Simulation summary

In2AlGaAsSb3 (Amm2)
functional: PBEsol
first-shell In bond distance (max.): 2.795 Å

ordered In₀.₇₅Ga₀.₂₅As (Amm2), at 8 gigapascals
functional: PBE
first-shell In bond distance (max.): 2.589 Å
dilatation ΔV/V: -11.30 %

In₅AlP₆ (Pm), ε_biax = +2% in the (001) plane
functional: PBE
first-shell In bond distance (max.): 2.658 Å
(001) out-of-plane strain: -1.050 %

ordered In₀.₇₅Ga₀.₂₅ (Cmmm)
functional: PBEsol
first-shell In bond distance (max.): 3.366 Å